Simulation summary

Calculations on GaAlNAs (space group P3m1, No. 156) (biaxially strained by -2% in the (0001) plane) with GGA-PBEsol yield a calculated band gap of 0.00 eV.
With GFN1-xTB (tight binding), we obtain for Ga3AlPAs3 (space group Cm, No. 8) (+2.4% biaxial strain in (010), no Poisson relaxation) a strain energy per atom of 10.71 meV/atom and a ⟨σ_∥⟩ (tension positive) of 3.020 GPa.